Computed values

r2SCAN+SOC + Boltzmann transport with a constant mean free path gives HfRhGe (Pnma) (r2SCAN structure, axes b < a < c) (remark: the same calculation in r2SCAN missed its lab check) a weak-field ordinary Hall coefficient at 295 K with the magnetic field along the a axis of -0.908 ×10⁻¹⁰ m³/C, an initial slope dρ_H/dB of the ordinary Hall resistivity for B ∥ b at 295 K (negative if electron-like) of 2.18 ×10⁻¹⁰ m³/C, a low-field ordinary Hall coefficient RH at 295 K for B ∥ c of 1.18 ×10⁻¹⁰ m³/C and an ordinary Hall effect (OHE) coefficient averaged over orientations at 295 K (weak field, negative for electrons) of 0.818 ×10⁻¹⁰ m³/C. DD-r2SCAN gives a Pt substitutional on Al in wurtzite aluminum nitride (in its lowest form at each charge) (remark: not checked against measurements) a relaxation volume for q = -1, EF at the VBM of 9.0 Å³, a ΔV_rel (q = -1, EF = EC) of 2.0 Å³, a slope of defect formation energy vs. (001) biaxial tensile strain, charge state -1, Fermi level at VBM of -296 meV/%, a dE_f/dε for uniaxial stress ∥ [100] (ε > 0 in tension, q = -1, EF = E_VBM, min. over orientations) of -122 meV/% and a maximum strain derivative of the defect formation energy over orientations, uniaxial tension along [100], charge state -1, Fermi level at the VBM of -72 meV/%. PBEsol on HSE06 geometries predicts that a C substitutional on O in monoclinic gallium(III) oxide (charge +3, spin 1/2, on the O site with 3 Ga at a mean 1.91 Å, about C1 symmetry, nucleus: Ga with 5 O at 1.90 to 2.01 Å, 3.41 Å from the atom with the most spin) (remark: this charge is never the stable one) has a ⁶⁹Ga nuclear quadrupole coupling eQV_zz/h of 29.6 MHz and a Voronoi spin population of the atom of 0.008 electrons. HSE06 ΔSCF on r2SCAN+rVV10 geometries predicts that a Cl atom (bonded to Ga of the surface) of reacted SiCl4 (split into Cl3Si (on As) and Cl (on Ga)) on clean GaAs(110) slab (coverage 0.74 per nm²) (remark: its lab check passed, but had no case like this; other products may be lower) has a BE(Cl 2p3/2) relative to E_vac of the surface prior to adsorption (single-line experimental calibration) of 202.82 eV. r2SCAN meta-GGA predicts that Al on Pt's site paired with one Pt vacancy in Pt2Al3 (P-3m1) (remark: not checked against measurements; a lower path may exist) has a migration volume in the basal plane of 3.2 Å³, an in-plane attempt frequency ν* (Vineyard), basal plane of 38 THz and a modulus of the saddle-point imaginary phonon frequency for migration perpendicular to the c axis of 2.0 THz. B2GP-PLYP-D3(BJ)//ωB97X-D3(BJ) predicts that the gas-phase ion-pair formation e⁻ + Se(NMe2) → Se⁻ + NMe2⁺ + e⁻ (remark: not checked against measurements; a ground state's spin is unsure; the ion is taken intact, though it has a lower isomer) has a 0 K thermochemical limit for the reaction of 9.37 eV. DFT (PBEsol) predicts that rutile TiO2 with 1 Ca for Ti and 2 Ta for Ti in 16 formula units (lowest arrangement found, stress-free, space group P1, the ideal rutile cell's axes a ≤ b, single domain at 0 K and fixed strain) (remark: the same calculation in r2SCAN+rVV10 missed its lab check; the rutile cell can't hold a distortion that may lower it; functionals disagree on how polar it is; the cell is polar, so this may be a frozen ferroelectric's response; undoped rutile TiO2 comes out much too soft) has an average static permittivity ⟨εs⟩ of 195, a static relative permittivity along the a axis of 143, a b-axis static dielectric constant of 148 and a static relative permittivity along the c axis of 294. harmonic transition-state theory on RPBE//rev-vdW-DF2 gives the reaction SiH2Cl* → SiH2* + Cl* on Mo(111) (remark: no saddle was found on the path) a log10(k_rev/s⁻¹) at 300 °C, per site at unit coverages of 6.9. r2SCAN with HSE06 band edges gives Mg on Y's site in rhombohedral YOF (R-3m) (remark: the carriers may be the host's own; a charge may not be stable; this method missed its lab check) a maximum stable charge state, q_max of 2 e. HSE06 (relaxed in HSE06) gives the nitrogen-on-oxygen substitutional defect in amorphous indium-gallium-zinc oxide (In:Ga:Zn molar ratio of 1:4:1) (at an O site originally bonded to Ga at 1.91 Å, Zn at 1.92 Å, In at 2.44 Å) (remark: a learned potential made the glass; not checked against measurements, and a related check on crystals missed; the RPA puts such levels lower in energy; one site in one model) a (+1/−1) CTL below the CBM of 1.08 eV. r2SCAN ΔSCF on HSE06 geometries predicts that an O atom (bonded to 2 Si at 1.61 to 1.62 Å with an angle of 136°; 2.1 Å from the defect's centre; 0.3 Å into the Si from the interface) at a regular Si-Si bond with added Cl (charge +1; 1.5 Å into the Si from the interface) in a stack of model structure 2 for the SiO₂-on-Si(001) system (remark: atoms' shifts narrowly missed their lab check; one small model of the interface; the named bond stays whole, and another breaks) has an O 1s BE shift vs. the same atom without the defect of 0.62 eV. r2SCAN with half a core hole gives an O atom (neighbours Zn at 1.96 Å (which has 4 O), In at 2.18 Å (6 O), In at 2.26 Å (6 O), In at 2.38 Å (6 O); 3.27 Å from the defect) at an O vacancy (charge 0; the missing O was bonded to 1 In and 3 Zn; nearest metals Zn at 1.8 Å, Zn at 1.8 Å, Zn at 1.8 Å, In at 2.2 Å and Zn at 3.1 Å) in amorphous In-Zn oxide (In:Zn = 1:3) (1 eV broadening, energy scale calibrated to ZnO's measured peak) (remark: such values missed their lab check; a learned potential made the glass; includes a lasting rearrangement of the glass) an onset energy of the oxygen K-edge NEXAFS spectrum at the 0.25 Mb level of 530.74 eV, an O K-edge XAS centroid (528–548 eV) of 538.20 eV, an oxygen K-edge absorption peak energy (1st of 2 peaks) of 532.8 eV and an O K-edge photoabsorption peak location (no. 2 of 2) of 537.9 eV. PBEsol (partly with r2SCAN force constants) + T-matrix and Boltzmann transport gives a Mo substitutional on C in 4H-silicon carbide (4H polytype, hexagonal (h) C site, neutral, Mo relaxed off the site, like an interstitial beside a vacancy, 1e20 defects/cm³, 300 K, relaxation-time approximation) (remark: the same calculation in r2SCAN missed its lab check; from a small supercell, whose images affect the defect strongly) an upper cutoff frequency for 50% of the cumulative phonon thermal conductivity of 2.1 THz and a phonon mean free path (MFP) at which cumulative κ reaches 50% of the total of 1600 nm. r2SCAN meta-GGA gives the P21/c monoclinic phase of HfO₂ with Y dopants on 6.25% of cation sites and Nb co-dopants on 6.25% (stress-free, one quasi-random Hf28Y2Nb2O64 cell) (remark: not checked against measurements) a shortest lattice parameter of the pseudocubic cell of 5.124 Å, an intermediate edge length of the pseudocubic cell of 5.192 Å and a longest pseudocubic lattice parameter of 5.304 Å. r2SCAN+rVV10 gives the reaction H* + H* → H2(g) (recombinative desorption; both atoms leave one Si atom) with both atoms from the first of two neighbouring top atoms that aren't dimerised (SiH-H and SiH-H) on H-terminated Si(001)-(2×1) under −3.0% biaxial strain (2.22 nm² cell) (remark: not checked against measurements) a net reaction energy to the desorbed, separated products of 1.63 eV, an energy of reaction to the adsorbed products (desorption not included) of 1.59 eV and a product desorption energy of 0.04 eV. r2SCAN-D4//ωB97X-D3(BJ) gives electron-induced heterolytic cleavage of gas-phase AuS into the Au cation and the S anion (remark: not checked against measurements; includes a large, rough spin-orbit shift) a 0 K thermochemical limit for the reaction of 10.50 eV. PBE0-D3(BJ) gives the gas-phase reaction NbF4(NEt2) → NbF4 + NEt2 (remark: not checked against measurements) a bond-breaking enthalpy at 298 K of 290.2 kJ mol⁻¹ and an entropy of reaction at 298 K and 1 bar of 191 J/(mol K). r2SCAN meta-GGA gives an O atom (of a hydroxyl; neighbours Zn at 2.00 Å (which has 4 O), In at 2.33 Å (5 O), In at 2.48 Å (4 O); H at 0.971 Å; 0.97 Å from the defect) at interstitial H (charge -1; as a hydroxyl; nearest metals Zn at 2.5 Å, In at 2.8 Å, Ga at 2.9 Å, In at 2.9 Å and Ga at 3.5 Å) in amorphous InGaZnO₄ with a low mass density of 4.75 g cm⁻³ (remark: such values missed their lab check; a learned potential made the glass; it may ionize in a larger cell; metals trap two of the electrons, and in HSE06 such forms are almost never as stable as charge +1; includes a lasting rearrangement of the glass) a ¹⁷O quadrupolar coupling constant C_Q of -6.36 MHz and an EFG asymmetry parameter η of 0.27. RPBE//rev-vdW-DF2 gives the reaction NH3* → NH2* + H* on Ru(0001) precovered with 2.0 tmm per nm² (1.02 nm² cell, tmm: trimethylenemethane) an activation barrier relative to the adsorbed reactant of 1.27 eV, a reverse activation barrier from the separately adsorbed products of 1.44 eV and a TS energy shift, covered minus clean surface, gas-referenced of 0.23 eV. HSE06 ΔSCF on r2SCAN geometries gives the vacancy–Si complex (V_N–Si_B) in c-boron nitride (charge -2, atom: B with 3 N at 1.57 to 1.62 Å and 1 Si at 1.94 Å, 1.9 Å from the defect) (remark: such values missed their lab check, which had only other elements) a ΔEB(B 1s) relative to the perfect crystal of -3.76 eV. rev-vdW-DF2 gives the reaction SiH2CH3* → CH3* + SiH2* on Si-terminated C54-TiSi2(111) a TS C···Si distance (bond cleavage) of 2.26 Å, a ν‡ (magnitude of the imaginary frequency, fixed slab) of 194 1/cm, a net Bader charge on the adsorbate in the activated complex of -0.40 e and a zero-point energy contribution to the forward activation barrier of -0.04 eV. harmonic transition-state theory on rev-vdW-DF2 gives loss of one H atom from adsorbed C₂H₄ to the surface, forming CH₂CH* and H*, on Si-terminated Mo₅Si₃(110) (remark: this method missed its lab check on barriers) a base-10 logarithm of the forward reaction rate constant in s⁻¹ at 200 °C of 5.4, a base-10 logarithm of the forward reaction rate constant in s⁻¹ at 300 °C of 6.7, a base-10 logarithm of the forward reaction rate constant in s⁻¹ at 400 °C of 7.5, a log10(k_rev/s⁻¹) at 300 °C, per site at unit coverages of 7.5 and a log10 of the reactive sticking probability at 300 °C of 0.0. r2SCAN+rVV10//rev-vdW-DF2 predicts that CH₃N(C)CH₂* + O* -> CH₃N(C)CH* + OH* on Ni (111) (remark: the same calculation in rev-vdW-DF2 missed its lab check) has an energy barrier measured from the isolated adsorbed reactants of 1.50 eV. r2SCAN + T-matrix and Boltzmann transport gives Hf on Ga's site in wurtzite GaN (P63mc) (charge +1, no free-carrier scattering, 1e20 defects/cm³) (remark: this method missed its lab check on dopants that give free carriers; the defect's scattering is probably a little low) a κL (⊥ c, 300 K) of 107 W/m·K and a κph(300 K) along c of 103 W/m·K. scalar-relativistic r2SCAN predicts that an isolated pair of neutral Pd and Ag atoms (lowest electronic state found, the interaction energy over the bare nuclei's repulsion) (remark: not checked against measurements) has a screening function φ(0.8 Å) of 0.0150, a screening function φ(0.9 Å) of 0.0103, a screening function φ(1 Å) of 0.00729, a screening function φ(1.1 Å) of 0.00518, a screening function φ(1.2 Å) of 0.00368 and a screening function φ(1.3 Å) of 0.00257. RPBE on r2SCAN geometries gives a Si substitutional on Ti in Ti₂CN (I4₁/amd, tetragonal) (an ordered alloy) (remark: not checked against measurements) an E_sol(Si), μ_Si = E_bulk(Si), μ_Ti = E_bulk(Ti) of 3.76 eV. HSE06 hybrid DFT gives the vacancy–vacancy complex (V_O–V_O) in monoclinic hafnia (in its lowest form at each charge) (remark: the supercell may bias an open shell's anisotropy; not checked against measurements) a lowest diagonal component of the elastic dipole tensor in its principal axes, for charge state -1 and a Fermi level at the valence band edge (positive if it swells the crystal) of -8.0 eV, a P2 (principal elastic dipole components ordered P1 ≤ P2 ≤ P3, positive = expansive), q = -1, EF = E_VBM of -5.3 eV and an elastic dipole tensor, max. principal value (q = -1, EF at VBM, > 0 for expansion) of 2.5 eV. r2SCAN meta-GGA gives a Pt substitutional on Si in alpha-quartz silicon dioxide (P3₂21, trigonal) (net spin 1 μB at charge +1 and 2 μB at charge 0) (remark: the spin is unsure; a lower electronic state was found; such values missed their lab check) a free-to-bound emission linewidth at 0 K (electron capture in charge state +1) of 0.57 eV. rev-vdW-DF2 predicts that the iridium (211) surface with adsorbed CH₂CHCHCH₂ (1.09 nm² cell) has an adsorption energy per adsorbate averaged over the adlayer, 0.9 per square nanometre, negative if bound of -3.38 eV, an adsorption energy per adsorbate averaged over the adlayer, 1.8 per square nanometre, negative if bound of -3.33 eV, an adsorption energy per adsorbate averaged over the adlayer, 2.7 per square nanometre, negative if bound of -2.91 eV and an adsorption energy per adsorbate averaged over the adlayer, 3.7 per square nanometre, negative if bound of -2.44 eV. scalar-relativistic r2SCAN predicts that an isolated pair of neutral O and Cl atoms (lowest electronic state found, the interaction energy over the bare nuclei's repulsion) (remark: not checked against measurements) has a screening function φ(0.35 Å) of 0.162, a screening function φ(0.4 Å) of 0.133, a screening function φ(0.45 Å) of 0.111, a screening function φ(0.5 Å) of 0.0950, a screening function φ(0.6 Å) of 0.0688 and a screening function φ(0.7 Å) of 0.0452. ωB97X-D3(BJ) predicts that gaseous GeCl2⁺ (doublet, cation of: germanium dichloride) has a Hirshfeld charge q(Ge) of 0.76 e, a net charge on each Cl atom from Hirshfeld population analysis of 0.12 e, a Hirshfeld Nα − Nβ for the Ge atom of 0.57 and a Hirshfeld atomic spin population of each Cl of 0.22. HSE06 on r2SCAN+rVV10 geometries predicts that Ga,Sc-codoped polar orthorhombic (Pca2_1) Hf₀.₅Zr₀.₅O₂ with Ga on 6.25% and Sc on 6.25% of the cation sites and compensating vacancies on 3.12% of the O sites (stress-free, one quasi-random Hf14Zr14Ga2Sc2O62 cell, uniform polarization reversal with oxygen crossing the cation planes, through Pbcm) (remark: a more distorted form of the stress-free polar phase is lower; includes an atom's hop to another site) has a theoretical band gap (at the transition state) of 5.09 eV.